Computed values

With transition-state theory on RPBE with PBEsol's prefactor, we obtain for a single tungsten adatom on Ta(110) whose surface layer is a quarter Cr (remark: not checked against measurements; the added element's arrangement is assumed; the prefactor is assumed, and may be tenfold off) an exchange rate per path with a surface atom at 25 °C of 0.00032 s⁻¹, an exchange rate per path with a surface atom at 100 °C of 0.49 s⁻¹, an exchange rate per path with a surface atom at 250 °C of 2000 s⁻¹ and an exchange rate per path with a surface atom at 400 °C of 210000 s⁻¹.
With RPBE on rescaled r2SCAN geometries, we obtain for one fluorine atom introduced into the amorphous TiN structure (averaged over structural models, half occupation of the deepest site at equilibrium with ideal-gas F₂) (remark: not checked against measurements; the glass itself settled at a site, which makes this unsure; a most stable site has a host atom moved to another place, and a lower one may have been missed; a cell of the glass isn't fully settled; a learned potential made the glass) a log10 of the gas pressure in bar at 25 °C of -137.0, a log10 of the gas pressure in bar at 100 °C of -107.8 and a log10 of the gas pressure in bar at 400 °C of -56.2.